Calculated properties

DFT-PBEsol gives Sc3Zr2N4 in R-3m (remark: without LO-TO splitting) a highest optical phonon frequency at Γ of 581 1/cm. DFT-PBEsol predicts that a neutral Sc antisite on the Co site (ScCo) in ScCoIn5 in P4/mmm (28-atom cell, chemical potentials of the pure elements) has an energy of formation of 1.1 eV. PET-OMAD-S+D3(BJ) (machine-learned potential) predicts that WMo2SSe5 in Cm has a formation energy from the elements of -0.7 eV per atom. rVV10 predicts that U3Ga5 in Cmmm has a bulk modulus B0 of 96 GPa. DFT (LDA) gives a (100) slab of MgNiSi in P4/nmm (slab thickness = 9.6 Å) a calculated bandgap of 0.0 eV. SevenNet-0 (machine-learned potential) gives a neutral Te vacancy (site 2 of 2) in Pb5HgTe6 in C2/m (36-atom cell, from the pure elements) (remark: doubtful: the cell's symmetry or starting geometry may have kept it from a lower structure) an energy of formation of 0.9 eV. DFT (LDA) gives a neutral Cu antisite on the Pt site (CuPt) in PtPd4Cu3 in Pmma (32 atoms/cell) an average DOS within approximately ±0.4 eV of the Fermi level of 0.889 states/eV per atom. r2SCAN+D3(BJ)-ATM gives a neutral S-site vacancy (VS) (site 5 of 7) in TaSn3S7Se in P3m1 (36-atom cell, chemical potentials of the pure elements) an energy of formation of 1.9 eV. DFT-HSE06 gives In replacing Al (InAl) in Ag2AlBO4 in I-4 (1 out of 4) a calculated largest gap near EF of 2.028 eV and a calculated HOMO-LUMO gap of 2.028 eV. DFT-PBEsol predicts that a (10-10) slab of UPtSn in P-62m (slab thickness = 12.6 Å) has an E_vac − EF of 3.4 eV. r2SCAN+SOC gives a neutral Mo vacancy (site 1 of 7) in WMo15 in Cmmm (32-atom cell) an average DOS within approximately ±0.4 eV of the Fermi level of 0.613 states/eV per atom. DFT-HSE06 gives a (11-20) slab of InBiTe2 in R-3m (slab thickness = 9.0 Å) an electron affinity χ of 3.8 eV. WC predicts that a (010) film of Ba3In2Bi4 (about 7 Å thick (on the ordered crystal's own axes), with Ga for the outermost In) has an electron affinity χ of 3.1 eV. rev-vdW-DF2 gives a (110) slab of TaPt2 in I4/mmm (slab thickness = 11.9 Å) a calculated bandgap of 0.0 eV. r2SCAN+SOC predicts that the (010) surface of TiMo8 in C2/m (8.8 Å film) has an E_vac − EF of 4.5 eV. DFT-PBEsol predicts that Pt2NiCu5 in Pbam has an average DOS within approximately ±0.4 eV of the Fermi level of 0.808 states/eV per atom. PET-MAD-S 1.6+D3(BJ) (machine-learned potential) gives InGa3Se4Te4 in P1 a bulk modulus B0 of 33 GPa. HSE06+D3(BJ) predicts that a 2D sheet of HfSeTe in C2/m (3 layers thick) (remark: doubtful: this k-mesh is coarse for a metal) has an ionisation energy of 5.2 eV. DFT (LDA) predicts that the (001) surface of Ti6CoCu5 in C2/m (12.6 Å film) (remark: doubtful) has an E_vac − EF of 3.8 eV. DFT-HSE06 predicts that a (100) slab of InAl4As3Sb2 in C2 (slab thickness = 9.4 Å) has a calculated min. direct gap of 1.276 eV. DFT-r2SCAN gives the (10-10) surface of Ru5Ir in P-62m (12.1 Å film) an E_vac − EF of 4.4 eV. SOGGA predicts that a neutral Te interstitial (Te(i)) in Cd3Se2Te in I-4m2 (30-atom cell, chemical potentials of the pure elements) (remark: doubtful: it includes the strain energy of another functional's geometry) has an energy of formation of 1.3 eV. DFT-r2SCAN predicts that RuInPb in Imma has an average distance from Pb to its 10 nearest neighbors of 3.061 Å. PET-OMat-S (machine-learned potential) gives a (101) slab of NiCu2Zn3 in P4/mmm (slab thickness = 10.4 Å) a surface energy σ of 1.4 J m⁻².